Calculated properties

r2SCAN shifted to the HSE06 gap predicts that BO5PPb (P3121) has a refractive index at 589 nm (across c) of 1.85 and a refractive index at 589 nm (along c) of 1.88.

r2SCAN gives normal spinel Cl4Li2Zn an electron density of states mass of 0.43 m_e, an effective density of conduction states at 300 K of 7.2e+18 per cm³, a distance to the next conduction band of 0.15 eV, a hole mass of 2.0 m_e, a hole density of states mass of 9.0 m_e and an effective density of valence states at 300 K of 6.8e+20 per cm³.